Computed values

r²SCAN predicts that a Ga atom (bonded to 4 O; 3.59 Å from the defect) at an O vacancy (charge 0; the missing O was bonded to 1 In, 1 Ga and 1 Zn; nearest metals Ga at 1.5 Å, Zn at 1.7 Å, In at 2.3 Å, Zn at 3.0 Å and Zn at 3.2 Å) in low-density a-InGaZnO$_{4}$ model with ρ = 5.24 g·cm⁻³ (remark: not checked against measurements; a learned potential made the glass; the structure isn't a minimum in HSE06; with the core hole its sign may differ) has an initial-state Ga 1s core-level binding energy shift relative to the Ga average in the defect-free film of -0.13 eV and a Ga 1s BE shift (initial state only, same atom, defective minus pristine) of 0.03 eV.

r²SCAN predicts that a Ga atom (bonded to 6 O; 3.31 Å from the defect) at interstitial H (charge -1; as H on metal; nearest metals Ga at 1.6 Å, In at 2.5 Å, In at 2.7 Å, Ga at 3.2 Å and Ga at 3.3 Å) in a-InGaZnO (In:Ga:Zn = 3:2:1) (remark: not checked against measurements; a learned potential made the glass; usually not the lowest form at this charge; includes a lasting rearrangement of the glass; without the cell's charged background, about 0.2 eV higher per unit of positive charge; with the core hole its sign may differ) has an initial-state Ga 1s core-level binding energy shift relative to the Ga average in the defect-free film of -0.28 eV and a Ga 1s BE shift (initial state only, same atom, defective minus pristine) of 0.20 eV.